Within DFT (PBE), a sheet of ordered GeSe₁.₅S₀.₅ (at the lattice parameters of Sn₂Se₃S) is found to have an ionisation energy of 6.32 eV. A sheet of Bi1 Sb1 Te3 (biaxial strain ε_∥ = +2%) was studied in DFT-LDA, where its ionisation energy equals 5.42 eV.